formula  system  method  remark  quadrupole coupling eQVzz/h of ¹⁷O [MHz]
ferroelectric orthorhombic HfO<sub>2</sub>  Al replacing Hf neighboring Y replacing Hf (Al<sub>Hf</sub>–Y<sub>Hf</sub>), charge -1, spin 1/2, about C1 symmetry, nucleus: O with 2 Hf at 2.05 to 2.09 Å and 1 Y at 2.13 Å, 2.93 Å from the atom with the most spin  DD-PBE0 on HSE06 geometries  this charge is never the stable one; the electron may be partly the host's own; the sign means little, as η is near 1  1.52